Calculated properties

| formula | symmetry | system | functional | remark | result |
|---|---|---|---|---|---|
| Mo(CH2CHCHCH2)3 on the (110) surface of molybdenum precovered with 11.4 hydrogen atoms per nm² | - | surface cell area 1.75 nm² | rev-vdW-DF2 | this method missed its lab check on clean surfaces | adsorption energy (negative if bound) -3.19 eV |
| clean (111) surface of rhodium | - | C atom (in C3H9Si; bonded to 3 H and Si; one of 3 alike) of the adsorbed product of the step SiMe3(NMe2) → SiMe3* + NMe2*, surface coverage 1.01 nm⁻² | r2SCAN ΔSCF on r2SCAN+rVV10 geometries | its lab check passed, but had no case like this; the product may have lower forms | core-level C 1s binding energy (from the Fermi level, calibrated to one measured line) 283.29 eV |
| amorphous indium-gallium oxide (1:2 In:Ga) | - | O atom (bonded to 3 Ga; 2.28 Å from the defect) at an O vacancy holding two H (charge 0; as two H on metals; the missing O was bonded to 3 Ga; nearest metals Ga at 1.9 Å, Ga at 2.3 Å, Ga at 2.7 Å, Ga at 3.0 Å and Ga at 3.3 Å) | r2SCAN | not checked against measurements; a learned potential made the glass; includes a lasting rearrangement of the glass; with the core hole its sign may differ | initial-state O 1s binding-energy shift (relative to its element's mean in the defect-free film) -0.34 eV; initial-state O 1s binding-energy shift (relative to the same atom without the defect) -0.38 eV |
| Si(100)-(2×1), with one NH2 and one H on each dimer, and every NH2 on the same side of the row | - | reaction N-H* + Sn(NMe2)4 → N-Sn(NMe2)3* + HNMe2 (first ligand exchange), 1.18 nm² cell | HSE06-D3(BJ)//r2SCAN+rVV10 | not checked against measurements | adsorption energy before reaction (negative if bound) -0.88 eV; reaction energy (from the separated reactants to the separated products) -0.70 eV; reaction energy (from the separated reactants to the separated products, at the best site found) -0.86 eV; reaction energy (from the separated reactants to the adsorbed products, before desorption) -0.82 eV; desorption energy of the gaseous product 0.12 eV |
| hydroxylated wurtzite ZnO(10-10), with 3.0 terminal OH, 3.0 bridging OH and 3.0 H2O per nm² | - | surface O atom (bonded to H and Zn, and to Al of the adsorbate; donating an H bond to O; level with the adsorbate-free surface's top heavy atom) beside the adsorbed product of the step O-H* + AlMe3 → O-AlMe2* + CH4, coverage 0.75 per nm² | r2SCAN on r2SCAN+rVV10 geometries | the product may have lower forms | Bader charge of O (ground state) -1.46 e; Bader charge of O (with the core hole, counting its charge) -0.94 e |
| the gas-phase dissociative electron attachment e⁻ + AsMe2(NEt2) → AsMe2 + NEt2⁻ | - | - | r2SCAN-D4//ωB97X-D3(BJ) | not checked against measurements | thermochemical threshold energy at 0 K 1.49 eV |
| InGaZnO4 (amorphous, 6.9 surface OH per nm²) | - | surface O atom (bonded to 2 Ga, and to Sn of the adsorbate; 1.6 Å below the adsorbate-free surface's top heavy atom) beside the adsorbed product of the step O-Sn(NMe2)3* + H2O → O-Sn(NMe2)2(OH)* + HNMe2 (earlier: Sn(NMe2)4 binds at O-H and loses NMe2 as HNMe2), surface coverage 0.86 nm⁻² | HSE06 ΔSCF on r2SCAN+rVV10 geometries | its lab check passed, but had no case like this; one small patch, and a learned potential made the glass; the surface is metastable, as it has a lower form; the product may have lower forms | core-level O 1s binding energy (from the vacuum level of the adsorbate-free surface, calibrated to one measured line) 535.16 eV; core-level O 1s binding-energy shift (relative to the substrate's own line) 0.63 eV |
| V_N defect in the interface region of Si2N2O on Si(001) | - | within a-Si2N2O, 3.3 Å beyond interface 1, first shell of 3 Si | TASK | one site in one model; shallow levels aren't counted | stable charge with the Fermi level at the VBM of Si 1 e; stable charge with the Fermi level at the CBM of Si -1 e |
| GaP (gallium phosphide) | - | Nb atom occupying a Ga lattice site, charge +1, spin 1/2, about D2d symmetry, nucleus: Nb with 4 P at 2.42 Å, part of the defect and with the most spin | PBEsol on HSE06 geometries | transition-metal guests' couplings missed their lab check; much of the isotropic part may be the PAW potential's error; the PAW potential put a test molecule's isotropic part far off; the orbital term is left out, and may be large | isotropic ⁹³Nb hyperfine coupling a -20.7 MHz |
| amorphous SiO2 with 4.1 × 10¹⁴ F atoms/cm² | - | etch step (*O)3SiF + COF2(g) → (*O)2SiF2 + *OCOF (COF2 breaking the Si-O back bond), Si site with initial bond lengths Si-F 1.56 Å and Si-O 1.61, 1.62, 1.64 Å, breaking the 1.64 Å bond, 1.45 nm² cell | RPBE//r2SCAN+rVV10 | not checked against measurements; one patch of a glass that a learned potential made; one site of one small amorphous model; the surface is metastable, as it has a lower form | adsorption energy before reaction (negative if bound) 0.42 eV; reaction energy (from the separated reactants to the product) -1.19 eV |
| Al(N(CH3)2)3* → Al(N(CH3)2)2* + N(CH3)2* over NiAl(110), Al/Ni-terminated, at 3.7 preadsorbed PF3 per nm² | - | surface cell area 1.64 nm² | r2SCAN+rVV10//rev-vdW-DF2 | the same calculation in rev-vdW-DF2 missed its lab check on clean surfaces' barriers | energy of the transition state relative to the gas-phase reactant -0.78 eV; energy of the transition state less that on the clean surface, both relative to the gas 1.23 eV |
| Ni | Fm-3m, No. 225 | vacancy-trapped bromine, FM state, Br 12-fold coordinated to Ni, vacancy formation energy included, Br chemical potential from Br2(g) | RPBE | not checked against measurements | solution energy (without zero-point energy) 2.75 eV; solution energy (with zero-point energy) 2.76 eV |
| monoclinic HfO2 | P2_1/c, No. 14 | pair made of a Nb atom occupying a Hf lattice site and a C atom occupying an O lattice site, charge +3, on the O site with 3 Hf at 2.04 to 2.14 Å, atom: O with 1 C at 1.50 Å, 1 Nb at 2.12 Å and 2 Hf at 2.33 to 2.51 Å, 1.5 Å from the defect | HSE06 ΔSCF on r2SCAN geometries | such values missed their lab check | core-level O 1s binding-energy shift (relative to the same site in the perfect crystal) 2.39 eV; core-level O 1s binding-energy shift (relative to the mean over O's sites in the perfect crystal) 2.13 eV |
| gas-phase abstraction Pt(MeCp)(CH3)3 + Br → Pt(cyclo[C(CH2)CHCHCHCH])(CH3)3 + HBr | - | - | ωB97M-V//ωB97X-D3(BJ) | - | Eckart tunneling factor at the highest transition state (100 °C) 1; Eckart tunneling factor at the highest transition state (200 °C) 1; Eckart tunneling factor at the highest transition state (300 °C) 1; Eckart tunneling factor at the highest transition state (400 °C) 1 |
| interstitially dissolved oxygen just under the stepped (10-15) face of ruthenium | - | weakest-bound O at 4.9 atoms/nm² (5/cell), most stable subsurface site at depth ≤ 2.15 Å, others still adsorbed | rev-vdW-DF2 | - | vibrational frequency of O in the fixed host (lowest of three modes) 313 cm⁻¹; vibrational frequency of O in the fixed host (middle of three modes) 492 cm⁻¹; vibrational frequency of O in the fixed host (highest of three modes) 598 cm⁻¹ |
| Ta diffusion along the coincidence interface of Ru(0001) with Si-terminated 3C-SiC(111) | - | 4:3 lattice match, 30° rotation, strains of 1.4% and 1.4% in SiC | PBEsol | the same calculation in r2SCAN missed its lab check; an idealized interface | energy of the substitutional Ta above the most stable state of Ta there 0.00 eV; energy of the pair of substitutional Ta and a vacancy on Ru sites above the most stable state of Ta there 2.17 eV |
| Ta2C | P-3m1 | Re on Ta's site | optB86b-vdW on r2SCAN geometries | not checked against measurements | solution energy (against bulk Re and bulk Ta) 1.17 eV |
| α-AlF3(01-12) at the hexacoordinated surface site | - | reaction Al* + 3 F* + 2 Al(CH3)3(g) → Al vacancy + 3 AlF(CH3)2(g) at a top Al atom (originally bonded to 6 F), 1.92 nm² surface cell | RPBE//r2SCAN+rVV10 | r2SCAN+rVV10 missed its lab check on which materials etch | overall reaction energy per atom removed 2.75 eV |
| amorphous gallium-zinc oxide (5:1 Ga:Zn) | - | Ga atom (bonded to 5 O; 3.49 Å from the defect) at an O vacancy holding one H (charge +1; as H on metal; the missing O was bonded to 3 Ga and 1 Zn; nearest metals Ga at 1.7 Å, Ga at 2.1 Å, Ga at 2.3 Å, Zn at 2.8 Å and Ga at 3.5 Å) | HSE06 on r2SCAN geometries | such values missed their lab check; a learned potential made the glass | quadrupole coupling C_Q of ⁷¹Ga -13.2 MHz |
| GaN (gallium nitride) | - | pair made of a Mn atom occupying a Ga lattice site and an In atom occupying a Ga lattice site, charge +2, spin 1, about C1 symmetry, nucleus: N with 1 Mn at 1.82 Å and 3 Ga at 2.04 Å, 1.82 Å from the atom with the most spin, mean of 2 alike | PBEsol on HSE06 geometries | - | isotropic ¹⁴N hyperfine coupling a -1.32 MHz; axial ¹⁴N hyperfine coupling b (A∥ = a + 2b) -1.28 MHz; quadrupole coupling eQVzz/h of ¹⁴N 0.68 MHz; net spin on the atom (in its Voronoi cell) 0.019 electrons |
| amorphous gallium-zinc oxide (1:5 Ga:Zn) | - | Ga atom (bonded to 4 O; 3.77 Å from the defect) at an O vacancy holding two H (charge 0; as two H on metals; the missing O was bonded to 1 Ga and 3 Zn; nearest metals Ga at 1.6 Å, Zn at 2.1 Å, Zn at 2.2 Å, Zn at 3.0 Å and Zn at 3.5 Å) | LAK on r2SCAN geometries | such values missed their lab check; a learned potential made the glass; includes a lasting rearrangement of the glass | quadrupole coupling C_Q of ⁷¹Ga 16.1 MHz |
| reaction Al(N(CH3)2)2(EtCp)* → Al(N(CH3)2)(EtCp)* + N(CH3)2* on Al-terminated Ni2Al3(10-11) | - | - | RPBE//rev-vdW-DF2 | the barrier may be far too high, as the path may not begin at the reactant's lowest pose | energy of the transition state relative to the gas-phase reactant -0.42 eV |
| a shorted capacitor of tetragonal (P4mm) PbTiO3 (001) between RuO2-ended SrRuO3(001) electrodes | - | 17 cation planes thick, ending in PbO, cubic perovskite SrRuO3 strained to fit the film, abrupt single-domain model, with La in place of all the outermost cations at its top interface, polarized away from the top interface, reached by spontaneous reversal from the opposite polarity, planes counted from the interface that the polarization points away from | r2SCAN+rVV10 | not checked against measurements | mean cation Bader charge in cation plane 13 1.43 e; mean cation Bader charge in cation plane 14 2.30 e; mean cation Bader charge in cation plane 15 1.43 e; mean cation Bader charge in cation plane 16 2.29 e; mean cation Bader charge in cation plane 17 1.42 e |
| amorphous indium-zinc oxide (1:2 In:Zn) | - | Zn atom (with a share of the trapped electrons; neighbours O at 1.96, 2.01 and 2.04 Å; nearest metal In at 2.61 Å; 1.57 Å from the defect) at an O vacancy (charge 0; the missing O was bonded to 1 In and 3 Zn; nearest metals Zn at 1.6 Å, In at 1.6 Å, Zn at 2.2 Å, Zn at 2.8 Å and In at 3.3 Å) | LAK on r2SCAN geometries | such values missed their lab check; a learned potential made the glass; it may ionize in a larger cell | quadrupole coupling C_Q of ⁶⁷Zn 13.8 MHz; field-gradient asymmetry η 0.68 |
| 1st intermediate of aq. Si-O cleavage by HF (SiF3-OSiH3, cluster model for SiO2) | - | 1 further explicit water, etchant at 1 mol/L, associative path; at this point: adduct | B3LYP-D4/C-PCM | - | Si-O distance (bond to the leaving group) 1.695 Å |
| NH2NH* on Ir(111) bearing 2.5 pre-adsorbed N,N′-dimethylacetamidinate (Me-amd) ligands per nm² | - | 1.61 nm² cell, Me-amd: N,N'-dimethylacetamidinate | optB88-vdW//rev-vdW-DF2 | the same calculation in rev-vdW-DF2 missed its lab check on clean surfaces; the clean surface's cell may differ in width | change in adsorption energy from the clean surface (positive if weaker) 0.53 eV |
| Ta2O5 (amorphous, 4.7 surface OH per nm²) | - | surface O atom (bonded to 2 Ta, and to Hf of the adsorbate; 1.9 Å below the adsorbate-free surface's top heavy atom) beside the adsorbed product of the step O-H* + O-Hf(NMe2)3* → (O)2Hf(NMe2)2* + HNMe2 (earlier: Hf(NMe2)4 binds at O-H and loses NMe2 as HNMe2), surface coverage 0.79 nm⁻² | PBEsol ΔSCF on r2SCAN+rVV10 geometries | its lab check passed, but had no case like this; one small patch, and a learned potential made the glass; the surface is metastable, as it has a lower form; the product may have lower forms | core-level O 1s binding energy (from the vacuum level of the adsorbate-free surface, calibrated to one measured line) 535.30 eV; core-level O 1s binding-energy shift (relative to the substrate's own line) -0.04 eV |
| the reaction RuCl2(CO)2* → RuCl(CO)2* + Cl* on Al/Ru-terminated RuAl(110) | - | - | rev-vdW-DF2 | this method puts whole depositions too far uphill | reaction energy (each species adsorbed separately) -0.05 eV |
| polar orthorhombic (Pca21) HfO2 with Y on 6.25% of the cation sites and Nb on 6.25% of the cation sites | - | (001) film at -2% biaxial strain, one quasi-random Hf28Y2Nb2O64 cell, uniform polarization reversal with oxygen crossing the cation planes, through Pbcm | r2SCAN+rVV10 | - | volume per cation site (at the transition state) 32.20 Å³; theoretical band gap (at the transition state) 3.62 eV |
| amorphous gallium-zinc oxide (1:1 Ga:Zn) | - | O atom (bonded to 2 Ga and 1 Zn; 3.32 Å from the defect) at an O vacancy holding two H (charge +2; as one H on metal and a hydroxyl; the missing O was bonded to 2 Ga and 1 Zn; nearest metals Ga at 1.9 Å, Ga at 1.9 Å, Ga at 3.5 Å, Zn at 3.8 Å and Ga at 3.8 Å) | r2SCAN | not checked against measurements; a learned potential made the glass; includes a lasting rearrangement of the glass; without the cell's charged background, about 0.2 eV higher per unit of positive charge; with the core hole its sign may differ | initial-state O 1s binding-energy shift (relative to its element's mean in the defect-free film) -0.23 eV; initial-state O 1s binding-energy shift (relative to the same atom without the defect) -0.49 eV |
| Br-terminated Ge(100)-(2×1) (one Br per dimer atom) | - | etch step (*Ge)2(*GeBr)GeBr + H2O(g) → (*Ge)2GeBr(OH) + *GeHBr (H2O breaking the Ge-Ge dimer bond), 1.28 nm² surface cell | transition-state theory on rev-vdW-DF2//r2SCAN+rVV10 | r2SCAN+rVV10 missed its lab check on barriers | log10 of the rate of crossing the barrier in s⁻¹ (from the gas at 1 Torr, per free site, 25 °C) -16.5; log10 of the rate of crossing the barrier in s⁻¹ (from the gas at 1 Torr, per free site, 250 °C) -8.6; log10 of the rate of crossing the barrier in s⁻¹ (from the gas at 1 Torr, per free site, 600 °C) -4.2; log10 of the rate constant of crossing the barrier in s⁻¹ (from the adsorbed state, 25 °C) -13.2; log10 of the rate constant of crossing the barrier in s⁻¹ (from the adsorbed state, 250 °C) -2.4; log10 of the rate constant of crossing the barrier in s⁻¹ (from the adsorbed state, 600 °C) 3.4 |
| rock-salt PbS | - | Ge atom occupying a S lattice site | HSE06 | a charge may not be stable; a further charge may be stable; this method missed its lab check | highest stable charge 2 e |